compound; space group; case; method; remark; result
KHCl2; I4/mcm; -; TM; doubtful; harmonic mean of the directional hole effective masses 1.364 mₑ
MgSc4Al5; P4/mmm; -; DFT-HSE06; -; calculated VBM–CBM gap 0.00 eV
LuAgSi; P-62m; +3.38% shear strain between [1-100] and [11-20]; WC; -; density of states within about 0.2 eV of the Fermi energy 0.153 states/eV per atom
Sr2Mn4PbSi3; Amm2; -; DFT-HSE06; -; net spin moment 1.49 μB/atom